Crystal & Space group & Case & Functional & Remark & Result \\
\hline
HfLaBa₂O₆ & No. 12 & - & HSE & - & density of states within about 0.4 eV of the Fermi energy 0.757 states/eV per atom \\
Ga₃InZn₄Ca₂ & No. 115 & Mg at the In position (MgIn), 1/4 substitution & optB88-vdW & - & density of states within about 0.4 eV of the Fermi energy 0.361 states/eV per atom \\
Sr2Au6AgZn & C2/m & neutral Au vacancy (site 1 of 2), 30-atom cell & r²SCAN & - & density of states within about 0.4 eV of the Fermi energy 0.346 states/eV per atom \\
Nb6MnAl & Pm-3 & Cr substituting for Mn, 1 in 4 & LDA & - & density of states within about 0.4 eV of the Fermi energy 0.829 states/eV per atom \\
Ca3InO & Pm-3m & - & GGA-PBEsol & - & density of states within about 0.4 eV of the Fermi energy 0.555 states/eV per atom \\
La6BiSb3Te2 & P-1 & neutral Te vacancy, 36-atom cell & GGA-PBEsol & - & density of states within about 0.4 eV of the Fermi energy 0.471 states/eV per atom \\
ZnCuHfMg & No. 216 & neutral Zn-on-Mg antisite defect (ZnMg), 32-site supercell & GGA-PBEsol & - & density of states within about 0.4 eV of the Fermi energy 0.353 states/eV per atom \\
Pd₃NaGe₂ & No. 74 & Cd at the Pd position (CdPd) (site 2 of 2), 1/18 substitution & HSE & - & density of states within about 0.4 eV of the Fermi energy 0.190 states/eV per atom \\
Ga₄Pd₃Pt & No. 146 & Au at the Pd position (AuPd), 1/12 substitution & HSE & - & density of states within about 0.4 eV of the Fermi energy 0.154 states/eV per atom \\
ZnHf₂Si & No. 2 & Pb at the Si position (PbSi), 1/8 substitution & GGA-PBEsol & - & density of states within about 0.4 eV of the Fermi energy 0.570 states/eV per atom \\
ZnCaSi & No. 194 & Li at the Zn position (LiZn), 1/8 substitution & r²SCAN & - & density of states within about 0.4 eV of the Fermi energy 0.204 states/eV per atom \\
GaAl₃Pt₄Mg₂ & No. 25 & - & r²SCAN & - & density of states within about 0.4 eV of the Fermi energy 0.383 states/eV per atom; ΔH_mix relative to MgPt₂Ga₂ (Pmmn) and MgPt₂Al₂ (Pmmn) -1.648 meV per atom \\
AlPtMo₅Ti & No. 25 & - & rev-vdW-DF2 & - & density of states within about 0.4 eV of the Fermi energy 0.973 states/eV per atom \\
MgTi3C & Pm-3m & Ag substituting for Mg, 1 in 7 & r²SCAN & - & density of states within about 0.4 eV of the Fermi energy 0.582 states/eV per atom \\
Sn₇Ir₃ & No. 229 & - & r²SCAN & - & density of states within about 0.4 eV of the Fermi energy 0.236 states/eV per atom \\
GaPtHf & No. 190 & In at the Ga position (InGa), 1/12 substitution & HSE & - & density of states within about 0.4 eV of the Fermi energy 0.208 states/eV per atom \\
RuZrGe & No. 62 & - & SCAN & doubtful: the average over energy may be far from the value at the Fermi level itself, and can even change the other way & density of states within about 0.4 eV of the Fermi energy 0.415 states/eV per atom \\
Al₁₂W & No. 204 & Be at the Al position (BeAl), 8.33% Be substitution & GGA-PBEsol & - & density of states within about 0.4 eV of the Fermi energy 0.430 states/eV per atom \\
Cr₂₃C₆ & No. 225 & Cd at the Cr position (CdCr) (4-fold site), 1/23 substitution & HSE & - & density of states within about 0.4 eV of the Fermi energy 0.564 states/eV per atom \\
BiZn₂Y₅ & No. 140 & Pd at the Zn position (PdZn), 1/8 substitution & r²SCAN & - & density of states within about 0.4 eV of the Fermi energy 0.774 states/eV per atom \\
AlPd₄Ca₂Ge₃ & No. 115 & - & HSE & - & density of states within about 0.4 eV of the Fermi energy 0.407 states/eV per atom \\
Al₉Pd₁₃ & No. 164 & Zn at the Al position (ZnAl) (site 1 of 3), 1/18 substitution & GGA-PBEsol & - & density of states within about 0.4 eV of the Fermi energy 0.324 states/eV per atom \\
WNb₃HfC₅ & No. 160 & vanadium at the Hf position, 1/4 substitution & HISS & doubtful: the cells may differ in a second way, such as a distortion that only some of them made, so their differences needn't come from the stated change & density of states within about 0.4 eV of the Fermi energy 0.268 states/eV per atom \\
Pt₁₄RhW & No. 123 & neutral W-on-Pt antisite defect (WPt) (site 2 of 5), 32-site supercell & GGA-PBEsol & - & density of states within about 0.4 eV of the Fermi energy 1.140 states/eV per atom \\